Calculated properties

formula & symmetry & case & theory & remark & result \\
\hline
cubic GaAs & - & Ga–vacancy defect pair (GaAs–VAs), spin state with total moment 1 μB for defect charge 0 and 0 μB for defect charge -1, metastable form of the defect at charge -1 & r2SCAN + one-dimensional multiphonon theory with HSE06 coupling & other routes probably dominate; such values missed their lab check badly, and real capture can be far faster & direct multiphonon capture cross-section at 300 K (electron capture at charge 0) 1e-19 cm² \\
InGaZnO4 & P2/m & Hf on In's site next to a vacancy of Ga, with its cations ordered, on the In site with 6 O neighbours at a mean 2.19 Å, net spin 0 μB at charge +2 and 1 μB at charge +1, in a metastable form at charge +2 and +1 & DD-r2SCAN + one-dimensional multiphonon theory with HSE06 coupling & the same atoms are lower as another defect; the spin is unsure; may be a broken-symmetry spin state; the carrier's state changes on the way, so the curve is extrapolated; the carrier changes its orbital on the way; from an extrapolated curve; other routes probably dominate; depends on where the coupling is taken; such values missed their lab check badly, and real capture can be far faster & direct multiphonon capture cross-section at 300 K (electron capture at charge +2) 4.3e-20 cm² \\
zinc-blende GaP & F-43m & interstitial H, net spin 1 μB at charge 0 and 0 μB at charge -1, in a metastable form at charge 0 & HISS + one-dimensional multiphonon theory with HSE06 coupling & one charge is never the lowest (negative U); from an extrapolated curve; such values missed their lab check badly, and real capture can be far faster & direct multiphonon capture cross-section at 300 K (hole capture at charge -1) 2e-15 cm² \\
rutile GeO2 & P4_2/mnm & Pd on the Ge site (PdGe), total magnetization (μB): 0 for q = 0, 1 for q = -1 & DD-r2SCAN + one-dimensional multiphonon theory with HSE06 coupling & from an extrapolated curve; such values missed their lab check badly, and real capture can be far faster & direct multiphonon capture cross-section at 300 K (electron capture at charge 0) 7.3e-16 cm² \\
diamond-cubic Ge & - & As–P defect pair (AsGe–PGe), total magnetization (μB): 0 for q = +2, 1 for q = +1 & HISS + one-dimensional multiphonon theory with HSE06 coupling & the pair isn't bound at some charges; from an extrapolated curve; other routes probably dominate; such values missed their lab check badly, and real capture can be far faster & direct multiphonon capture cross-section at 300 K (electron capture at charge +2) 1.9e-15 cm² \\
wurtzite ZnO & P6_3mc & Cu–vacancy defect pair (CuZn–VZn), total magnetization (μB): 3 for q = 0, 2 for q = -1 & DD-r2SCAN + one-dimensional multiphonon theory with HSE06 coupling & a lower electronic state was found; the carrier changes its orbital on the way; from an extrapolated curve; such values missed their lab check badly, and real capture can be far faster & direct multiphonon capture cross-section at 300 K (electron capture at charge 0) 2.4e-19 cm² \\
tetragonal SrTiO3 & I4/mcm & Pt on the Ti site (PtTi), total magnetization (μB): 0 for q = 0, 1 for q = -1 & r2SCAN + one-dimensional multiphonon theory with HSE06 coupling & one charge would lose its carrier to a band; depends on the cell's size; may include a distortion of the host itself; other routes probably dominate; such values missed their lab check badly, and real capture can be far faster & direct multiphonon capture cross-section at 300 K (hole capture at charge -1) 5.6e-21 cm² \\
4H-SiC & - & B–vacancy defect pair (BC–VSi), hexagonal C site plus cubic (k) Si site, M(q = -2) = 1 μ_B, M(q = -3) = 0 μ_B & r2SCAN + one-dimensional multiphonon theory with HSE06 coupling & the same atoms are lower as another defect; such values missed their lab check badly, and real capture can be far faster & direct multiphonon capture cross-section at 300 K (electron capture at charge -2) 5.5e-20 cm² \\
HfZrO4 & Pc & Sc on Hf's site next to a vacancy of O, on the O site with 2 Hf + 2 Zr neighbours at a mean 2.19 Å, net spin 0 μB at charge -1 and 1 μB at charge -2 & HISS + one-dimensional multiphonon theory with HSE06 coupling & the pair isn't bound at some charges; from an extrapolated curve; such values missed their lab check badly, and real capture can be far faster & direct multiphonon capture cross-section at 300 K (electron capture at charge -1) 1.1e-16 cm² \\
zircon (ZrSiO4) & - & Al on the Si site (AlSi), total magnetization (μB): 2 for q = +1, 1 for q = 0 & HISS + one-dimensional multiphonon theory with HSE06 coupling & the same atoms are lower as another defect; from an extrapolated curve; such values missed their lab check badly, and real capture can be far faster & direct multiphonon capture cross-section at 300 K (hole capture at charge 0) 1.9e-15 cm² \\
CuAu-I ordered InGaAs2 & - & As-on-Ga antisite defect (AsGa), total magnetization (μB): 0 for q = +2, 1 for q = +1 & r2SCAN + one-dimensional multiphonon theory with HSE06 coupling & such values missed their lab check badly, and real capture can be far faster & direct multiphonon capture cross-section at 300 K (electron capture at charge +2) 1.6e-13 cm²; direct multiphonon capture cross-section at 300 K (hole capture at charge +1) 4.2e-18 cm² \\
hexagonal La2O3 & - & N on the O site (NO), spin state with total moment 0 μB for defect charge +1 and 1 μB for defect charge 0, metastable form of the defect at charge +1 & HSE06 + one-dimensional multiphonon theory & one charge is never the lowest (negative U); a lower electronic state was found; the host also self-traps holes; such values missed their lab check badly, and real capture can be far faster & direct multiphonon capture cross-section at 300 K (hole capture at charge 0) 2.4e-17 cm²; direct multiphonon capture cross-section at 150 K (hole capture at charge 0) 2.3e-18 cm²; direct multiphonon capture cross-section at 450 K (hole capture at charge 0) 6.6e-17 cm²; direct multiphonon capture coefficient at 300 K (hole capture at charge 0) 1.9e-10 cm³/s; activation energy of the capture cross-section near 300 K (hole capture at charge 0) 0.08 eV \\